Simulation summary

When CaPtP$_6$ (C2/m) is calculated with DFT-r2SCAN, the hole mass (harmonic mean over directions) is 0.430 m_e, the shear modulus (Hill average) is 28.02 GPa, the Young's modulus (Hill average) is 71.21 GPa, the Poisson's ratio (Hill average) is 0.271 and the longitudinal speed of sound in a polycrystal is 4.610 km/s.
When ZnSnSSe (P6$_3$mc) (-1% biaxial strain parallel to (0001)) is calculated with MS-PBEl, the hole mass (harmonic mean over directions) is 0.659 m_e.
We ran DFT-PBEsol on Rb$_2$NaTa$_3$O$_9$ (P-3m1) (remark: doubtful) and found that its hole mass (harmonic mean over directions) is 1.471 m_e.
We ran DFT-PBEsol on P$_3$Cl$_{14}$Br (I4/m) (-3% uniaxial deformation along [110]) (remark: doubtful) and found that its hole mass (harmonic mean over directions) is 3.478 m_e.